DFT results

crystal	system	functional	remark	mean length of the stretching bonds [Å]
amorphous SiO2 with 4.1 OH/nm²	band of the Si-O stretch of OH bonded to Si (mixed with the motion of the slab's own bonds; the higher in wavenumber of 2 such; 4 modes per cell) at the reacting site before the step O-H* + O-MoOCl3* → (O)2MoOCl2* + HCl (earlier: MoOCl4 binds at O-H and loses Cl as HCl), 1.5 nm² cell	DFT (PBEsol)	one small patch, and a learned potential made the glass	1.608